DFT results

Compound & System & Functional & d(H–N) at the defect [Å] & H···N distance from the defect H atom to the nearest acceptor it points toward [Å] \\
\hline
α-gallium nitride & H interstitial paired with a Sc atom occupying a Ga lattice site (Hᵢ–Sc_Ga), Cs geometry, charge q = +1 & RPBE at r2SCAN's lattice & 1.030 & 2.218 \\